At the r²SCAN level, F on O's site next to a vacancy of O in theta-Al2O3 in C2/m (in its lowest form at each charge) (remark: not checked against measurements) shows a relaxation volume (charge -1, Fermi level at the valence band top) of 3.0 Å³, a relaxation volume (charge -1, Fermi level at the conduction band bottom) of -4.2 Å³, a slope of the formation energy with tensile biaxial strain in the (001) plane (charge -1, Fermi level at the valence band top) of -120 meV/% and a slope of the formation energy with tensile strain under uniaxial stress along [100] (charge -1, Fermi level at the valence band top) of -19 meV/%.
At the ωB97M-V//ωB97X-D3(BJ) level, the gas-phase electron-impact dissociative ionization PCl + e⁻ → Cl⁺ + P + 2e⁻ (remark: not checked against measurements) shows a thermochemical threshold energy at 0 K of 16.42 eV.
At the B2GP-PLYP-D3(BJ)//ωB97X-D3(BJ) level, gaseous YI (name: yttrium monoiodide) (remark: not checked against measurements; spin-contaminated; probably a little low, as the bonds to iodine come out too short) shows a vertical electron affinity of 0.50 eV and an anion vertical detachment energy of 0.71 eV.
At the PBE0-D3(BJ) level, the gas-phase reaction TaH4 → TaH3 + H shows a Ta-H distance to the leaving ligand in the reactant of 1.760 Å, a total Wiberg-Mayer bond order to the leaving ligand of 0.93, a relaxed force constant of the bond that breaks of 204 N/m, a Bader charge on the leaving ligand in the reactant of -0.49 e and an electronic dissociation energy to unrelaxed fragments of 318 kJ/mol.
According to r2SCAN+rVV10, NH3 adsorbed on Si0.5Ge0.5(100)-(2×1), with one H on each dimer atom (coverage 0.82 per nm², intact) (remark: one random arrangement of the alloy) has a net Bader charge on the adsorbate of 0.00 e and a vacuum level shift on adsorption of -0.27 eV.
At the r²SCAN level, an In atom (bonded to 6 O at 2.13 to 2.29 Å) in amorphous phase of In-Ga-Zn-O with 3:2:1 cation stoichiometry (defect-free, melt-quenched sample 2) (remark: such values missed their lab check, which had only other elements; a learned potential made the glass) shows a quadrupole coupling C_Q of ¹¹⁵In of 141 MHz and a field-gradient asymmetry η of 0.48.
According to PBE0-D3(BJ)//ωB97X-D3(BJ), the gas-phase dissociative electron attachment e⁻ + GaMe(OtBu) → GaMe + OtBu⁻ (remark: not checked against measurements) has a thermochemical threshold energy at 0 K of 0.68 eV.
At the HSE06 on r2SCAN geometries level, an In atom (bonded to 5 O; to 6 O without the defect; 2.33 Å from the defect) at an O vacancy holding one H (charge +1; as H on metal; the missing O was bonded to 1 In and 2 Ga; nearest metals Ga at 1.9 Å, Ga at 2.0 Å, In at 2.3 Å, In at 3.3 Å and Ga at 3.5 Å) in In-Ga-O in the amorphous phase (In:Ga at. ratio 1:2) (remark: such values missed their lab check, which had only other elements; a learned potential made the glass) shows a quadrupole coupling C_Q of ¹¹⁵In of 366 MHz.
At the PBEsol ΔSCF on r2SCAN+rVV10 geometries level, a Cl atom (bonded to Ga; accepting an H bond from O; one of 2 alike) of intact adsorbed GaCl3 on amorphous InGaZnO4 with 6.9 OH per nm² (coverage 0.86 per nm²) (remark: its lab check passed, but had no case like this; one small patch, and a learned potential made the glass; the surface is metastable, as it has a lower form; at best metastable, as a reacted form is lower) shows a core-level Cl 2p3/2 binding energy (from the vacuum level of the adsorbate-free surface, calibrated to one measured line) of 204.34 eV.
According to ωB97X-D3(BJ), gaseous BCl(NMe3) (name: chloro(trimethylamine)boron) has a Hirshfeld charge on the B atom of -0.20 e, a Hirshfeld charge on the Cl atom of -0.15 e and a Hirshfeld charge on the trimethylamine ligand of 0.35 e.
According to PBEsol on r2SCAN geometries, vacancy-assisted Al migration in WSi₂ in I4/mmm, tetragonal (substituting for Si, as a complex with a vacant Si site) (remark: not checked against measurements; may not be converged with the cell's size) has a solute-vacancy binding energy (positive if they attract) of -0.16 eV.
According to PBE0-D3(BJ), the gas-phase reaction Se(NEtMe)2 → Se(NHMe)(NEtMe) + C2H4 (remark: not checked against measurements) has an activation enthalpy at 298 K (one step) of 258.5 kJ/mol and an activation entropy at 298 K and 1 bar (one step) of -5 J/(mol K).